Calculated properties

Crystal; System; Theory; Remark; E_mig for diffusion in three dimensions [eV]
anatase TiO2; titanium-vacancy-assisted migration of titanium-site zirconium, q = -4; hybrid DFT (HSE06); "The r2SCAN search in 96 sites also met a path whose top is at only about 2.0 eV; In earlier runs, with structures that HSE06 relaxed itself, its barrier was 2.70 eV, so r2SCAN's may not suit this or the later methods; this method missed its lab check"; 2.89